First-principles data

We ran r²SCAN on C₄NbScTiZr (space group Imma) and found that its density is 5.771 g/cm³, its mean distance to the nearest neighbour is 2.260 Å, its lattice constant a is 6.434 Å, its lattice constant b is 9.048 Å, its lattice constant c is 6.426 Å and its mean distance from Zr to its 6 nearest neighbours is 2.270 Å.